When substitutional In (In_Ag) in face-centered cubic Ag (1 in 27) is calculated with LDA (remark: doubtful: it includes the strain energy of another functional's geometry), the substitutional energy is -0.18 eV.
We ran r²SCAN+SOC on Mg on the Bi site (Mg_Bi) in cubic BiZnTi6 (Pm-3) (1 in 4) (remark: doubtful: the average over energy may be far from the value at the Fermi level itself, and can even change the other way) and found that its density of states N(E) averaged over approximately E_F ± 0.4 eV is 1.306 states/eV per atom.
We ran GGA-PBEsol on cubic NiSi2 (Fm-3m) and found that its density of states N(E) averaged over approximately E_F ± 0.4 eV is 0.296 states/eV per atom.
We ran SevenNet-0 (machine-learned potential) on Si on the C site (Si_C) in tetragonal YC2 (I4/mmm) (1 in 16) (remark: doubtful: this method may have relaxed the cell to another structure than the given one) and found that its substitutional energy is 1.72 eV.
We ran r²SCAN on tetragonal VZr2Si2 (P4/mbm) and found that its unit cell dimension a is 6.671 angstrom and its lattice parameter c is 3.807 angstrom.
When Ni on the Pd site (Ni_Pd) in trigonal ZnPdSr6 (P-31c) (1 in 4) is calculated with GGA-PBEsol, the density of states N(E) averaged over approximately E_F ± 0.4 eV is 0.921 states/eV per atom.
We ran MACE-MPA-0 (machine-learned potential) on BaGeAsP (I212121) and found that its v_t (polycrystal) is 1.687 km s⁻¹ and its Debye temperature from elastic constants is 186.4 K.
When neutral Rh on the Sb site (Rh_Sb) in tetragonal SnNiRhLaSb (P4/nmm) (30-atom cell, from the pure elements) is calculated with PET-MAD-S 1.6 (machine-learned potential), the energy of formation is 2.20 eV.